Computed values

amorphous SiO2 with 4.1 OH per 100 Å² of surface, reaction triazole → C2H2N3* + H* (by N-H scission, opening one of the surface's Si-O bonds; triazole = 1,2,4-triazole), A = 1.45 nm², P = 10 Pa | transition-state theory on HSE06-D3(BJ)//r²SCAN+rVV10 (remark: r2SCAN+rVV10 missed its lab check on sticking probabilities; one patch of a glass that a learned potential made; the product can fall back, so it assumes a further step that takes 1 s; the slab has a lower form; with estimated vibrations) | lg(r_net / s⁻¹) per site, competing pathways excluded, T = 150 °C -15.6 | lg(r_net / s⁻¹) per site, competing pathways excluded, T = 250 °C -14.8 | lg(r_net / s⁻¹) per site, competing pathways excluded, T = 350 °C -14.8 | lg(r_net / s⁻¹) per site, competing pathways excluded, T = 450 °C -14.8
pristine Ru(0001), reaction NH3 → NH2* + H*, A = 1.01 nm², P = 10 Pa | transition-state theory on optB88-vdW//r²SCAN+rVV10 (remark: r2SCAN+rVV10 missed its lab check on sticking probabilities; assumes that the H is carried off) | lg(r_net / s⁻¹) per site, competing pathways excluded, T = 150 °C -0.7 | lg(r_net / s⁻¹) per site, competing pathways excluded, T = 250 °C 0.9 | lg(r_net / s⁻¹) per site, competing pathways excluded, T = 350 °C 1.0 | lg(r_net / s⁻¹) per site, competing pathways excluded, T = 450 °C 1.1
bare C54-TiSi2(001), reaction Hf(NMe2)4 → C8H23HfN4* + H* (by C-H scission; Hf(NMe2)4 = tetrakis(dimethylamido)hafnium) at a full inhibitor layer of aniline (bound by aniline → C6H6N* + H*; 4.5 per nm²), 1.57 nm² cell, gas at 10 Pa | transition-state theory on optB88-vdW//r²SCAN+rVV10 (remark: not checked against measurements; a higher saddle may lie on the way; assumes that the H is carried off; the inhibitors move aside, over an unknown barrier; the slab has a lower form; with estimated vibrations) | lg(r_net / s⁻¹) per site, competing pathways excluded, T = 150 °C -31.9 | lg(r_net / s⁻¹) per site, competing pathways excluded, T = 250 °C -27.2 | lg(r_net / s⁻¹) per site, competing pathways excluded, T = 350 °C -23.9
pristine Ir(111), reaction HfCl4 → HfCl3* + Cl*, A = 1.02 nm², P = 10 Pa | transition-state theory on optB88-vdW//r²SCAN+rVV10 (remark: r2SCAN+rVV10 missed its lab check on sticking probabilities; the product can fall back, so it assumes a further step that takes 1 s) | lg(r_net / s⁻¹) per site, competing pathways excluded, T = 150 °C -3.3 | lg(r_net / s⁻¹) per site, competing pathways excluded, T = 250 °C -2.5 | lg(r_net / s⁻¹) per site, competing pathways excluded, T = 350 °C -2.5 | lg(r_net / s⁻¹) per site, competing pathways excluded, T = 450 °C -3.8
pristine Mo(110), reaction MoCl5 → MoCl4* + Cl* at a full inhibitor layer of trimethoxy(propyl)silane (bound by Si(nPr)(OMe)3 → SiC5H13O2* + CH2O* + ½ H2; 2.0 per nm²), less one molecule per cell,, A = 1.54 nm², P = 10 Pa | transition-state theory on optB88-vdW//r²SCAN+rVV10 (remark: not checked against measurements; its electronic state is in doubt; the product can fall back, so it assumes a further step that takes 1 s; with estimated vibrations) | lg(r_net / s⁻¹) per site, competing pathways excluded, T = 250 °C -1.3 | lg(r_net / s⁻¹) per site, competing pathways excluded, T = 400 °C -1.0 | lg(r_net / s⁻¹) per site, competing pathways excluded, T = 550 °C -0.8
amorphous HfO2 with 6.7 OH per 100 Å² of surface, reaction O-H* + Hf(OtBu)4 → O-Hf(OtBu)3* + tBuOH (Hf(OtBu)4 = tetrakis(tert-butoxo)hafnium) at a full inhibitor layer of (dimethylamino)trimethylsilane (bound by SiMe3(NMe2) + H* → SiC3H9* + C2H7N; 2.5 per nm²), A = 1.19 nm², P = 10 Pa | transition-state theory on rev-vdW-DF2//r²SCAN+rVV10 (remark: not checked against measurements; a surface atom is drawn up, over an unknown barrier; crowded by its periodic images; from a constrained structure, not a true saddle; one patch of a glass that a learned potential made; the top may be a constrained point on the way into the layer; with estimated vibrations) | lg(r_net / s⁻¹) per site, competing pathways excluded, T = 150 °C -16.0 | lg(r_net / s⁻¹) per site, competing pathways excluded, T = 250 °C -14.5 | lg(r_net / s⁻¹) per site, competing pathways excluded, T = 350 °C -13.5
pristine Cu(111), reaction [C11H19O2]* + Ru(tmm)(CO)3 → [C11H19O2]Ru(tmm)(CO)2* + CO (Ru(tmm)(CO)3 = tricarbonyl(trimethylenemethane)ruthenium) at a full inhibitor layer of 2,2,6,6-tetramethyl-3,5-heptanedione (enol) (bound by Hthd → C11H19O2* + ½ H2; 1.3 per nm²), A = 1.48 nm², P = 10 Pa | transition-state theory on r²SCAN+rVV10 (remark: not checked against measurements; from a constrained structure, not a true saddle; with estimated vibrations) | lg(r_net / s⁻¹) per site, competing pathways excluded, T = 150 °C -17.0 | lg(r_net / s⁻¹) per site, competing pathways excluded, T = 250 °C -13.8 | lg(r_net / s⁻¹) per site, competing pathways excluded, T = 350 °C -11.6
amorphous Al2O3 with 7.2 OH per 100 Å² of surface, reaction O-H* + SiMe2(nBu)(NMe2) → O-SiMe2(nBu)* + HNMe2 (SiMe2(nBu)(NMe2) = butyl(dimethylamino)dimethylsilane), A = 2.22 nm², P = 10 Pa | transition-state theory on rev-vdW-DF2//r²SCAN+rVV10 (remark: this method missed its lab check on sticking probabilities; a lower path may exist; one patch of a glass that a learned potential made; the slab has a lower form) | lg(r_net / s⁻¹) per site, competing pathways excluded, T = 150 °C -2.8 | lg(r_net / s⁻¹) per site, competing pathways excluded, T = 250 °C -3.2 | lg(r_net / s⁻¹) per site, competing pathways excluded, T = 350 °C -3.4 | lg(r_net / s⁻¹) per site, competing pathways excluded, T = 450 °C -3.6